Simulation summary

transition-state theory on rev-vdW-DF2//r2SCAN+rVV10 gives the reaction MoCl5 → MoCl4* + Cl* at a full inhibitor layer of (dimethylamino)trimethylsilane (bound by SiMe3(NMe2) → SiC5H14N* + ½ H2; 1.9 per nm²) on clean (0001) surface of ruthenium (10 Pa gas pressure, 1.57 nm² cell) (remark: not checked against measurements; the inhibitors move aside, over an unknown barrier; with estimated vibrations) an Ea(from adsorbed state, 400 °C) in the Arrhenius rate law of 0.17 eV, a decadic logarithm of the rate coefficient in s⁻¹ for reaction out of the adsorbed state at 400 °C of 11.9, a log10 of the reverse rate constant in s⁻¹ at 400 °C of 10.0 and a log₁₀ of the forward reaction rate per surface site (s⁻¹) at 400 °C, back reaction ignored of 4.1. HISS gives Lu on Hf's site in HfO2 in Pca21 (net spin 2 μB at charge +1 and 1 μB at charge 0) (remark: the same atoms are lower as another defect) a generalized coordinate change ΔQ, charge states +1/0 of 3.53 amu^½ Å and a maximum ionic displacement between the +1 and 0 charge states of 0.16 angstrom. RPBE//rev-vdW-DF2 predicts that AlCl3 in C2/m, monoclinic (remark: not checked against measurements) has a ΔHf(298 K) from Al(s) and Cl2(g, 1 bar), harmonic approximation of -1.409 eV per atom. r2SCAN meta-GGA predicts that cleavage on the (110) plane of NiAl in Pm-3m (remark: this method missed its lab check; leaves out plastic flow and lattice trapping) has a lowest mode-I Griffith critical stress intensity KG among all crack-front directions of 0.86 MPa m^0.5 and a Griffith fracture toughness K_Ic (max. over crack front orientations) of 0.99 MPa m^0.5. r2SCAN+rVV10 predicts that a Ta atom (in Cl4Ta; bonded to 4 Cl, and to 2 O of the surface) of reacted TaCl5 (split into Cl4Ta (on Mo and O) and Cl (on Mo)) on (110) surface of molybdenum with a 2×1 superstructure of oxygen in threefold hollows at half-monolayer coverage (adsorbed at an areal density of 0.89/nm²) (remark: other products may be lower) has a length of the shortest tantalum–chlorine bond of 2.31 angstrom, a largest bond length d(Ta–Cl) of 2.55 angstrom, a length of the shortest bond from tantalum to surface oxygen of 1.97 angstrom, a distance from Ta to the farthest surface O atom bonded to it of 2.00 angstrom and a vertical distance above the highest heavy atom of the adsorbate-free surface of 1.4 angstrom. r2SCAN-D4//ωB97X-D3(BJ) gives the gas-phase dissociation WF2Cl → WF2 + Cl (remark: not checked against measurements; a ground state's spin is unsure) a dissociation energy at 0 K of 4.45 eV. HSE06+rVV10 on r2SCAN+rVV10 geometries gives single Cs atom on unsupported graphene with a six-carbon hole (one ring) functionalized with H, one per rim atom on all 6 rim atoms (remark: not checked against measurements) a trans-sheet penetration energy barrier measured from the as-landed position of 3.50 eV. r2SCAN meta-GGA gives an O atom (bonded to 1 Ga and 3 Zn; 2.48 Å from the defect) at an O vacancy holding two H (charge 0; as two H on metals; the missing O was bonded to 3 In and 1 Ga; nearest metals Ga at 1.7 Å, In at 2.1 Å, In at 2.3 Å, In at 2.6 Å and Zn at 3.4 Å) in InGaZnO4 with an amorphous structure (remark: such values missed their lab check; a learned potential made the glass) an electric quadrupole coupling constant C_Q of the O-17 nucleus of -3.73 MHz and a η (EFG) of 0.14. HSE06 hybrid DFT predicts that the (v_Si–v_O) defect complex in HfSiO4 in I41/amd, tetragonal (charge -3, spin 1/2, about Cs symmetry, nucleus: O with 1 Si at 1.62 Å and 2 Hf at 2.14 to 2.24 Å, 2.14 Å from the atom with the most spin) (remark: the sign means little, as η is near 1) has a quadrupolar coupling constant χ of oxygen-17 of -2.87 MHz and a quadrupole asymmetry parameter of 0.90. r2SCAN+rVV10 with HSE06 band edges gives vanadium (V, which isn't a vacancy) on Ge's site in α-GeTe in R3m (with the pure elements as reservoirs) (remark: not checked against measurements) a defect formation energy with EF halfway between the VBM and CBM of -0.73 eV and a most stable charge state with the Fermi level at midgap of 0.00 e. transition-state theory on rev-vdW-DF2//r2SCAN+rVV10 (no better than guessing on published processes) predicts that the initial uptake of tetrakis(dimethylamido)hafnium after the inhibitor pyridine (100 Pa; a full layer wherever it stays) on clean Mo(110) vs. amorphous HfO2 with 6.7 OH/nm² (partial pressure of the precursor: 10 Pa) (remark: this method missed its lab check on sticking probabilities; first steps on ideal surfaces, not a film's selectivity; one patch of a glass that a learned potential made; this approach missed its lab check on selectivity) has a log10[uptake rate on Mo(110) / uptake rate on HfO2] at 150 °C of -28.1, a log10[uptake rate on Mo(110) / uptake rate on HfO2] at 250 °C of -24.7 and a log10[uptake rate on Mo(110) / uptake rate on HfO2] at 350 °C of -22.1. harmonic transition-state theory on RPBE//rev-vdW-DF2 gives the reaction Al(CH3CH(CH2)CH3)(Cp)* → Al(Cp)* + CH3CH(CH2)CH3* on Al-terminated θ-CuAl2(001) (remark: a bond is so stretched that an adsorbate may be little more than its pieces; the path may not begin at the reactant's pose) a log10 of the rate constant of the forward reaction in s⁻¹ at 200 °C of 10.4, a log10 of the rate constant of the forward reaction in s⁻¹ at 300 °C of 11.0 and a log10 of the rate constant of the forward reaction in s⁻¹ at 400 °C of 11.5. rev-vdW-DF2 gives the dissociation of adsorbed CH3NH2 into adsorbed CH3NH and H on Si/Ti-terminated C54 TiSi2(131) (a < b < c setting) (remark: this method missed its lab check) a transition-state energy relative to the adsorbed reactant of 0.99 eV and an energy of the activated complex relative to the reactant in the gas phase of -0.64 eV. r2SCAN-D4//ωB97X-D3(BJ) predicts that the gas-phase dissociative ionization e⁻ + SiH2Et2 → SiHEt2⁺ + H + 2 e⁻ (remark: not checked against measurements) has a thermodynamic threshold energy at 0 K of 10.35 eV. r2SCAN-D4/SMD//B3LYP-D4 predicts that hydrolysis of the Si–Ge bond in the SiGe cluster model Si(SiH3)2(OH)-GeH3 by H2O in aqueous solution (model with 3 extra explicit waters, reacting directly in pure water without forming an adduct) (remark: this method missed its lab check; in ωB97M-V/SMD it lies below a neighboring minimum, so is no barrier from that side) has a free energy of activation for the first step (Si–O bond formation with Si–Ge bond scission and H transfer) measured from the separated reactants at 25 °C of 64.0 kJ mol⁻¹ and a Gibbs free energy of the second transition state (H transfer) relative to the separated reactants at 25 °C of 58.3 kJ mol⁻¹. scalar-relativistic MP2 predicts that the Cl–Ag pair (neutral atoms, isolated) (lowest-energy spin-unrestricted solution found) (remark: unlike r2SCAN's) has a N↑ − N↓ at 0.4 Å separation of 0.00. r2SCAN with spin–orbit coupling + Boltzmann transport with a constant mean free path gives B1 LuS (r2SCAN-optimized geometry) (remark: not checked against measurements) a [ρ(B) − ρ(0)]/ρ(0) (orbital, B ⊥ J, mean of three axes, Bλ = 100 T nm) of 0.46 %, a [ρ(B) − ρ(0)]/ρ(0) (orbital, B ⊥ J, mean of three axes, Bλ = 1000 T nm) of 10 %, a three-axis-averaged longitudinal orbital magnetoresistance at Bλ = 100 T·nm of 0.13 % and a three-axis-averaged longitudinal orbital magnetoresistance at Bλ = 1000 T·nm of 1.5 %. ωB97M-V/SMD//B3LYP-D4 gives the cleavage of the Si–C bond in Si(CH2SiH3)2F-CH2SiH3 (model cluster for SiC or SiCO) by aqueous OH⁻ (3 extra explicit H2O, [etchant] = 1 M, associative pathway) (remark: this method missed its lab check) a largest free energy barrier at 25 °C measured from the reactants or any preceding minimum of 102.5 kJ mol⁻¹, a log10 of the Eyring rate constant per bond (s⁻¹) at 25 °C and 1 M etchant of -5.2 and a log k2 (Eyring, per bond, k2 in M⁻¹ s⁻¹, 25 °C, infinite dilution) of -5.2. ωB97M-V//ωB97X-D3(BJ) gives the Cl-loss channel forming AsF⁻ in DEA to gaseous AsFCl (remark: not checked against measurements) a thermodynamic threshold energy at 0 K of 2.30 eV. r2SCAN ΔSCF on HSE06 geometries gives an O atom (bonded to 3 Hf at 2.04 to 2.36 Å; 4.7 Å from the defect's centre; 3.3 Å into the amorphous HfO2 from the interface) at an O vacancy (charge 0; 4.1 Å into the amorphous HfO2 from the interface) in a stack of a-HfO2 on a-Al2O3 (remark: atoms' shifts narrowly missed their lab check; one small model of the interface) a ΔBE(O 1s) vs. the interior mean of defect-free amorphous HfO2 of -0.38 eV. r2SCAN on r2SCAN+rVV10 geometries gives the reaction Si-N + HF → Si-F + H-N of one molecule with one Si-N bond in amorphous Si4O5N2 (lowest found in a search over such bonds) (remark: barely checked against measurements; a learned potential made the glass; probably about 0.2 eV too low, to judge by coupled cluster on molecules; the attacked bond doesn't fully break) an ETS (vs. free gas + empty glass) of -0.18 eV. HSE06 hybrid DFT gives the point defect As_O in α-Al2O3 (most stable geometry for each charge state) (remark: not checked against measurements) a variation in defect formation energy with Fermi level at the top of the valence band, charge state -1, isotropic volume change of -1.5% of 551 meV, a variation in defect formation energy with Fermi level at the top of the valence band, charge state -1, isotropic volume change of +1.5% of -544 meV, a formation enthalpy change of the defect in charge state -1 with -2% equibiaxial strain in the (001) plane, Fermi energy at the valence-band edge of 1142 meV, a formation enthalpy change of the defect in charge state -1 with +2% equibiaxial strain in the (001) plane, Fermi energy at the valence-band edge of -1354 meV, an E_form(ε = -1%) − E_form(ε = 0), uniaxial σ ∥ [100], q = -1, EF = EV, lowest-energy orientation of 182 meV and an E_form(ε = +1%) − E_form(ε = 0), uniaxial σ ∥ [100], q = -1, EF = EV, lowest-energy orientation of -250 meV. r2SCAN meta-GGA gives interstitial H in amorphous In-Ga-Zn oxide (In:Ga:Zn = 10:1:1) (charge -1, as a hydroxyl whose O is bonded to In at 2.08 Å, In at 2.21 Å, In at 2.43 Å, with the next O 1.53 Å from H) (remark: a learned potential made the glass; this method's wavenumbers just missed their lab check) an O-H stretching frequency in the harmonic approximation of 2659 cm-1, an oxygen–hydrogen bond length of 1.017 angstrom and a net charge on H by Bader partitioning of 0.63 e. PBEsol ΔSCF on r2SCAN+rVV10 geometries predicts that a C atom (in C12H15HfS; bonded to H, 2 C and Hf; one of 8 alike) of the adsorbed product of the step O-Hf(MeCp)2(OMe)* + H2S → O-Hf(MeCp)2(SH)* + MeOH (earlier: Hf(MeCp)2Me(OMe) binds at O-H and loses Me as CH4) on α-cristobalite SiO2(101) with 4.9 single silanols per nm² (coverage 0.61 per nm²) (remark: its lab check passed, but had no case like this; the product may have lower forms) has an EB(C 1s) (adsorbate-free surface E_vac = 0, calibrated to one experimental line) of 290.24 eV. B2GP-PLYP-D3(BJ)//ωB97X-D3(BJ) gives the gas-phase dissociative ionization e⁻ + Ru(MeCp) → Ru⁺ + MeCp + 2 e⁻ (remark: not checked against measurements; an atom's spin-orbit lowering may be too small) a thermodynamic threshold energy at 0 K of 10.57 eV. LC-ωPBE-D3(BJ)/SMD//B3LYP-D4 predicts that the aqueous cleavage of the Si-N bond of Si(NHSiH3)(OH)2-NHSiH3 (a cluster model of silicon nitride) by F⁻ (3 further explicit waters, etchant at 1 mol/L, associative path) (remark: this method missed its lab check; ωB97M-V's Si-N barriers are far below those from measured etch rates) has a largest free energy barrier at 25 °C measured from the reactants or any preceding minimum of 70.8 kJ mol⁻¹ and a log10 of the Eyring rate constant per bond (s⁻¹) at 25 °C and 1 M etchant of 0.4. r2SCAN ΔSCF predicts that the (H_i–Al_In) defect complex in bixbyite In2O3 in Ia-3, cubic (charge +1, on the In site with 6 O at 2.18 Å, atom: In with 6 O at 2.10 to 2.62 Å, 3.4 Å from the defect) (remark: such values missed their lab check, which had only other elements) has an In 3d core-level shift relative to the same site in the perfect crystal of 0.66 eV, a ΔEB(In 3d) relative to the perfect-crystal In site average of 0.68 eV, an In 3d initial-state CLS vs. the equivalent site in defect-free bulk of 0.67 eV and a screening contribution to the In 3d binding-energy shift with respect to the corresponding site in the pristine crystal of -0.01 eV. transition-state theory on r2SCAN+rVV10 gives H2 adsorbed on amorphous WO3 with 4.1 OH per nm² (a model of tungsten's native oxide), carrying the product of O-H* + Ru(EtCp)2 → O-Ru(EtCp)* + EtCpH (1.46 nm² cell) (remark: not checked against measurements; one patch of a glass that a learned potential made) an Arrhenius activation energy Ea,des for desorption of the intact molecule, T = 250 °C of 0.34 eV, a log10 of the attempt frequency for molecular desorption in s⁻¹ at 250 °C of 15.4, a log10(k_des/s⁻¹) for molecular desorption at 150 °C of 11.3, a log10(k_des/s⁻¹) for molecular desorption at 250 °C of 12.1, a log10(k_des/s⁻¹) for molecular desorption at 350 °C of 12.6 and a log10(k_des/s⁻¹) for molecular desorption at 450 °C of 13.0. DFT (PBEsol) gives NbRh in Pmma (remark: not checked against measurements; the lattice has imaginary phonons at 295 K in one or more functionals) a SF, summed over both spins of 39.0 Å⁻², a Fermi velocity averaged over the Fermi surface of 4.87 ×10⁵ m/s and a g(EF), electronic density of states per atom at the Fermi level of 0.856 states/(eV atom). ωB97M(2)//PBE0-D3(BJ) gives the gas-phase reaction PH2I → PH + HI (remark: not checked against measurements) a ΔH_rxn at 298 K of 240.2 kJ mol⁻¹. scalar-relativistic r2SCAN predicts that the Ni–Os pair (neutral atoms, isolated) (lowest electronic state found, relative to the separated-atom limit) (remark: not checked against measurements) has an interatomic potential energy U(r) at r = 0.35 Å of 7547.8 eV, an interatomic potential energy U(r) at r = 0.4 Å of 5090.7 eV, an interatomic potential energy U(r) at r = 0.45 Å of 3557.1 eV, an interatomic potential energy U(r) at r = 0.5 Å of 2552.7 eV, an interatomic potential energy U(r) at r = 0.6 Å of 1359.5 eV and an interatomic potential energy U(r) at r = 0.7 Å of 732.7 eV. ωB97M-V//ωB97X-D3(BJ) predicts that the gas-phase dissociative electron attachment e⁻ + GeCl2(NEt2) → GeCl(NEt2)⁻ + Cl (remark: not checked against measurements) has a thermodynamic threshold energy at 0 K of 1.41 eV.